Computed values

At the rSCAN level, the (001) surface of W3Ge2Si4 in C2/m (18.0 Å film) shows a work function of 4.13 eV.
At the DFT (PBEsol) level, a (100) film of TaW (about 10 Å thick) shows a work function of 4.11 eV.